Computed values

BaTiPt [P4/nmm]
functional: PBEsol
density of states within about 0.2 eV of the Fermi level: 1.159 states/eV per atom
shear modulus (Hill average): 20.58 GPa
Young's modulus (Hill average): 54.46 GPa
elastic constant C11: 106.6 GPa
elastic constant C12: 42.39 GPa
elastic constant C13: 35.49 GPa

monoclinic La3Ni4Si2 [C2/m, No. 12], (110) surface, slab thickness = 14.9 Å
functional: PBEsol
density of states within about 0.2 eV of the Fermi level: 0.806 states/eV per atom

Au2Cu8Si, (100) film, about 13 Å thick (on the ordered crystal's own axes), with Pt for the outermost Au
functional: PBEsol
remark: doubtful
density of states within about 0.2 eV of the Fermi level: 0.304 states/eV per atom

Y2NiIn [P4/mmm], (110) surface, 7.2 Å film
functional: PBEsol
density of states within about 0.2 eV of the Fermi level: 0.857 states/eV per atom

B19 VPt [Pmma, No. 51], (001) surface, slab thickness = 9.5 Å
functional: BEEF-vdW
density of states within about 0.2 eV of the Fermi level: 1.344 states/eV per atom

tetragonal FePd2Cu [I4/mmm, No. 139], (100) surface, slab thickness = 5.8 Å
functional: HSE06
remark: doubtful: the cells may be in different spin or electronic states, so their differences needn't come from the stated change
density of states within about 0.2 eV of the Fermi level: 0.243 states/eV per atom
spin polarisation near the Fermi level: -22.29 %
largest spin moment on one atom: 3.600 μB

TaCoAl2 [P4/mmm], (110) surface, 8.0 Å film
functional: HSE06
density of states within about 0.2 eV of the Fermi level: 0.315 states/eV per atom
spin polarisation near the Fermi level: 5.12 %
largest spin moment on one atom: 1.633 μB

orthorhombic Ni2GeSi [Pmc21, No. 26], (010) surface, slab thickness = 11.3 Å
functional: r2SCAN
density of states within about 0.2 eV of the Fermi level: 0.463 states/eV per atom

tetragonal Mg4AgCu [I422, No. 97], (100) surface, slab thickness = 16.2 Å
functional: r2SCAN
density of states within about 0.2 eV of the Fermi level: 0.379 states/eV per atom

cubic TiNiCuAl [F-43m, No. 216], (110) surface, slab thickness = 6.2 Å
functional: HSE06
density of states within about 0.2 eV of the Fermi level: 0.423 states/eV per atom

tetragonal CaRhIrSn2 [P4/nmm, No. 129], (100) surface, slab thickness = 6.6 Å
functional: vdW-DF3-opt1
density of states within about 0.2 eV of the Fermi level: 0.517 states/eV per atom

orthorhombic MoCoNi2Si5 [Imm2, No. 44], (010) surface, slab thickness = 3.8 Å
functional: HSE06
density of states within about 0.2 eV of the Fermi level: 0.475 states/eV per atom

AgCu3 [P4/mmm], (110) surface, 9.5 Å film
functional: HSE12
density of states within about 0.2 eV of the Fermi level: 0.199 states/eV per atom

tetragonal VCr8 [I4/mmm, No. 139]
functional: PBEsol
density of states within about 0.2 eV of the Fermi level: 0.587 states/eV per atom

rhombohedral TiSe2 [R-3m, No. 166]
functional: HSE06+D3(BJ)
density of states within about 0.2 eV of the Fermi level: 0.101 states/eV per atom

rhombohedral Sc2Ag2C [R-3m, No. 166], (11-20) surface, slab thickness = 9.7 Å
functional: PBEsol
density of states within about 0.2 eV of the Fermi level: 0.521 states/eV per atom